DFT results

In1 Ir2 Ti1 (space group P4/mmm, No. 123), lattice parameters set to ScIr2In values | DFT (r2SCAN) | bulk resistivity × MFP, basal plane: 85.02 10⁻¹⁶ Ω m² | c-axis resistivity scaling figure of merit (ρ0λ): 6.181 10⁻¹⁶ Ω m²
InCuSn (space group F-43m) | DFT (r2SCAN) | average volume per atom: 21 Å3/atom
Cu1 Ga1 V4 (space group Cmmm, No. 65) | DFT (r2SCAN) | mass per unit volume: 7.002 g cm⁻³ | mean nearest-neighbour distance: 2.548 Å | a-axis length: 4.347 Å | b-axis lattice constant: 8.448 Å | unit cell dimension c: 4.353 Å | ⟨d⟩ from the Cu site to its 14 NNs: 2.776 Å
C1 S3 Sc4 (space group I4/mmm, No. 139) | r2SCAN+SOC | near-Fermi-level density of states (DOS, window half-width ≈ 0.2 eV): 0.361 states/eV per atom
Fe5 O3 Zr1 (space group P31m, No. 157), lattice parameters set to ZrTi5O3 values | SevenNet-0 (machine-learned potential) | softest optical mode frequency at q = 0 (negative if unstable): 103.6 1/cm
Cu1 Hf1 Ir1 (space group Cmcm, No. 63), (010) biaxial strain, ε = +1.6% | HSE12+SOC | theoretical VBM–CBM gap: 0.0 eV
Mo1 Nb1 Ta1 W1 (space group P4mm, No. 99) | r2SCAN+SOC | enthalpy of formation: -0.1 eV/atom
C1 Ga2 O1 (space group R-3m, No. 166) | MACE-MPA-0 (machine-learned potential) | enthalpy of formation: -0.4 eV/atom
Hf2 Mo1 (space group P4/mmm, No. 123) | PBEsol+DMFT | largest local d moment surviving at long times in the paramagnet: 0.234 Bohr magnetons | largest instantaneous d-shell moment m_inst: 1.763 Bohr magnetons | quasi-particle mass in units of the bare band mass: 1.082
Mo3 Se2 Te6 Ti1 (space group P3m1, No. 156), under uniaxial strain of -1% in the [1-100] direction | rVV10 | average volume per atom: 26 Å3/atom
As1 Au1 Sr1 (space group P63/mmc, No. 194) | optB88-vdW | softest optical mode frequency at q = 0 (negative if unstable): 48.12 1/cm
As1 Ga1 Na1 (space group C2/m, No. 12) | DFT-PBEsol (remark: doubtful: the gap is so narrow that the bands may be crossed or inverted) | theoretical Eg^dir: 0.340 eV
Al1 Ga1 Sb2 (space group R3m, No. 160) | B3PW91 | theoretical Eg^dir: 1.234 eV
Ti2Pd2InGa (space group P-6m2) | PET-OMAD-S (machine-learned potential) | elastic constant C44: 27.45 GPa | Poisson's ratio (Hill): 0.351 | aggregate compressional wave velocity VP: 4.831 km/s | aggregate shear-wave velocity VS: 2.317 km/s | Debye characteristic temperature from elastic data: 308.8 K
Ag1 Co2 Ga2 (space group P-3m1, No. 164) | DFT (r2SCAN) (remark: without LO-TO splitting) | highest optical phonon frequency at Γ: 281 1/cm
C4 Ta1 Ti2 V1 (space group R-3m, No. 166) | DFT-PBEsol | average volume per atom: 10 Å3/atom
Cu1 Pt1 (space group P63/mmc, No. 194) | DFT-PBEsol | theoretical VBM–CBM gap: 0.0 eV
Mg1 S1 Se5 Zn5 (space group Cm, No. 8) | DFT-PBEsol | average volume per atom: 21 Å3/atom
Mn2 Ni1 Sr1 (space group R3m, No. 160) | DFT (r2SCAN) (remark: not the ground state; without LO-TO splitting) | highest optical phonon frequency at Γ: 248 1/cm
Cl1 F2 K1 (space group R-3m, No. 166) | DD-RSH-CAM | theoretical VBM–CBM gap: 9.2 eV
Ga6 N1 P5 (space group Pmm2, No. 25) | evGW0@PBEsol | theoretical Eg^dir: 0.963 eV
Ge1 Pb5 Te6 (space group C2/m, No. 12) | GFN1-xTB (tight binding) (remark: without LO-TO splitting) | highest optical phonon frequency at Γ: 158 1/cm
As1 Rh1 Ti1 (space group F-43m, No. 216) | hybrid DFT (HSE06) | theoretical Eg^dir: 2.386 eV
Bi3 Br2 I1 Sr6 (space group C2/m, No. 12), (001) biaxial strain, ε = +3% | DFT (r2SCAN) | average volume per atom: 40 Å3/atom